Calculated properties

orthorhombic RbAuNpS<sub>3</sub> in Cmcm
functional: r2SCAN+rVV10 shifted to the HSE06 gap
refractive index at 589 nm (along a): 3.07
refractive index at 589 nm (along b): 2.40
refractive index at 589 nm (along c): 3.32